| compound | space group | system | functional | remark | result | measured |
|---|---|---|---|---|---|---|
| GeTeSe | P2$_{1}$/m, #11 | neutral Ge monovacancy, Ge-rich chemical potentials | r²SCAN+rVV10 | - | ΔE$_{f}$ 1.19 eV | - |
| Mn$_{3}$Ni$_{12}$Cu | P4/mmm, #123 | - | r²SCAN | - | volumetric mass density 8.77 g/cc; ΔE vs. competing phases 17 meV per atom; cohesive energy per atom 4.46 eV per atom; DOS at E$_{F}$ 0.62 per eV per atom | - |
| HgGa2S2 | R-3m | - | rev-vdW-DF2 | - | volumetric mass density 5.47 g/cc; ΔE vs. competing phases 23 meV per atom | - |
| MnCo2Al4 | R-3m | (11-20) surface, slab: large | r²SCAN | - | DFT-r2SCAN adsorption energy of atomic chlorine -1.54 eV | - |
| ordered Cd$_{0.2}$Zn$_{0.8}$Te | P3m1, #156 | - | G₀W₀@r²SCAN (with r²SCAN's spin-orbit coupling added) | - | calculated E$_{g}$^dir (G0W0+SOC) 1.85 eV; calculated G0W0+SOC direct–fundamental gap difference 0.00 eV | - |
| MnAl$_{3}$(1 1 2) | I4/mmm, #139 | - | PET-MAD | - | E$_{ads}$(CH$_{4}$, molecular) (MLIP energies and geometries) -0.10 eV | - |
| Sr$_{3}$Ga$_{2}$As$_{4}$ | C2/c, #15 | - | r²SCAN | - | magnetic moment 0.00 Bohr magnetons per atom | - |
| bixbyite-type iron(III) oxide | - | - | r²SCAN+U | - | calculated min. direct gap 2.12 eV | Fe2O3 (corundum, R-3c): smallest direct gap 2.58 eV (photoelectrochemical spectral response) |
| BaSr2PbF8 | R-3m | - | r²SCAN | - | magnetic moment 0.00 Bohr magnetons per atom | - |
| Mg$_{7}$Zn$_{16}$BeS$_{24}$ | Pm, #6 | - | r²SCANh | - | volumetric mass density 3.41 g/cc; ΔE vs. competing phases 23 meV per atom | - |
| ordered Mg$_{1.5}$Cd$_{1.5}$Rh | P$\bar{6}$2m, #189 | - | r²SCAN | - | atomic volume 18.1 A^3/atom | - |
| Bi$_{2}$GeO$_{5}$ | C2/m, #12 | - | r²SCAN | - | ΔH$_{f}$ -1.48 eV per atom | - |
| ordered AgGaTe$_{1.5}$Se$_{0.5}$(3 0 $\bar{1}$) | C2, #5 | - | r²SCAN+rVV10 | - | specific surface energy 0.44 J m-2 | - |
| K3NaSe2 | Ibam | - | r²SCAN+rVV10 | - | atomic volume 32.0 A^3/atom | - |
| inverse spinel nickel aluminum oxide(0 0 1) | Imma, #74 | - | HSE06, as a correction to r²SCAN+U+rVV10 | about 3.0 eV less on a face of like energy | IP_HSE06 9.50 eV; depth of the HSE06 conduction band edge below the vacuum level at the most stable surface 4.41 eV | - |
| Ti4VSiSb2 | I4/mcm | - | r²SCAN+rVV10 | - | modulus of rigidity 78 GPa; Young's modulus E 195 GPa | - |
| NaZnP | P4/nmm | (001) surface | r²SCAN | - | E$_{vac}$ − E$_{VBM}$ 2.40 eV | - |
| Ti3Ga2O | P4132 | - | r²SCAN | - | atomic volume 13.2 A^3/atom | - |
| Sr$_{3}$Sn$_{2}$O$_{7}$ | I4/mmm, #139 | - | r²SCAN | - | magnetic moment 0.00 Bohr magnetons per atom | - |
| Sr$_{5}$Ta$_{4}$O$_{15}$(0001) | P$\bar{3}$m1, #164 | - | r²SCAN+rVV10 | - | specific surface energy 1.13 J m-2 | - |
| Co$_{2}$Al$_{2}$Si | P$\bar{3}$m1, #164 | - | r²SCAN | - | magnetic moment 0.00 Bohr magnetons per atom | - |
| BiSb$_{3}$Te$_{6}$ | R$\bar{3}$m, #166 | - | r²SCAN+D4 | - | B$_{0}$ 28 GPa | Bi0.5Sb1.5Te3 (alloy, R-3m): bulk modulus 43.7 GPa (initial sample before powdering, 4 mass% excess Te, ultrasonic) |
| SrFe$_{2}$Sb$_{2}$O$_{8}$ | P2$_{1}$/c, #14 | - | r²SCAN+U | - | volumetric mass density 4.92 g/cc; ΔE vs. competing phases 234 meV per atom | - |
| Ta$_{3}$Ga$_{2}$N(2 1 1) | P4$_{1}$32, #213 | - | r²SCAN | - | electron work function 3.83 eV | - |
| Ag$_{2}$CuSbTe$_{4}$ | I$\bar{4}$, #82 | - | r²SCAN | - | ΔH$_{f}$ -0.07 eV per atom | - |
| Bi(N$_{3}$)$_{3}$ (bismuth triazide) | R$\bar{3}$, #148 | - | G₀W₀@r²SCAN | - | calculated electronic energy gap E$_{g}$ in the G0W0 approximation 4.37 eV | - |
| MgCd$_{8}$Zn$_{23}$Te$_{32}$ | P$\bar{4}$2m, #111 | - | HSE | - | calculated bandgap 2.09 eV | - |
| SiAsTe3 | R-3 | - | r²SCAN+rVV10 | - | hydrogenic acceptor level depth E$_{A}$ − E$_{V}$ 7.0 meV; effective acceptor Bohr radius a$_{A}$ 25.6 Å; total (electronic + ionic) dielectric constant ε$_{0}$ for screening of a point charge 39.2 | - |
| BaY$_{2}$PdO$_{5}$ | P4/mbm, #127 | - | a search for hops corrected in HSE06 (with a learned potential, which alone relaxed some or all structures) | here with no correction for the supercell's size | HSE06 diffusion barrier for interstitial copper along the most favourable path 0.43 eV | - |
| HgV2O6 | Pbcn | - | r²SCAN | - | volumetric mass density 6.46 g/cc; ΔE vs. competing phases 28 meV per atom; cohesive energy per atom 5.01 eV per atom | - |
| ordered Sn$_{0.5}$Ge$_{0.5}$Te | Pm, #6 | - | r²SCANh | - | ΔH$_{f}$ -0.12 eV per atom | - |
| RuGa3 | P42/mnm | - | HSE | - | calculated min. direct gap 1.23 eV; calculated band-gap energy (incl. SOC) 0.80 eV | - |